| compound | space group | theory | mean distance from the Zr site to its 15 nearest neighbours [Å] |
|---|---|---|---|
| Zr2WCo3AlGe2 | Pm | DFT (PBEsol) | 2.946 |
| ordered ZrV3Si0.5Ge1.5 | C2, no. 5 | DFT (PBEsol) | 2.963 |